Simulation summary

Compound; Space group; System; Method; Remark; Result
SnGe; I2_12_12_1; biaxially strained by -1.6% in the (001) plane; DFT (LDA); -; density of states within about 0.2 eV of the Fermi level 0.054 states/eV per atom
ZrPbTe3; R3m; -; rev-vdW-DF2; -; density of states within about 0.2 eV of the Fermi level 0.327 states/eV per atom
NbTaC2; P-6m2; +1.5% (0001) biaxial strain, out-of-plane dimension fixed; RPBE; -; density of states within about 0.2 eV of the Fermi level 0.866 states/eV per atom
CSi3; P-4m2; -; DFT (LDA); -; density of states within about 0.2 eV of the Fermi level 0.145 states/eV per atom
VGaC2; P3m1; +3.6% (0001) biaxial strain, out-of-plane dimension fixed; DFT (r2SCAN); -; density of states within about 0.2 eV of the Fermi level 0.286 states/eV per atom
SnSi3C2Ge2; P3m1; -; DFT (PBE); -; density of states within about 0.2 eV of the Fermi level 0.217 states/eV per atom
rock salt EuO; -; -; PBE+U; doubtful: the result may owe much to the strain of another method's geometry; "density of states within about 0.2 eV of the Fermi level 0.132 states/eV per atom; spin polarisation near the Fermi level 99.78 %"
Ga4Ag; P-6m2; keeping the AgAl4 lattice; DFT (r2SCAN); -; density of states within about 0.2 eV of the Fermi level 0.313 states/eV per atom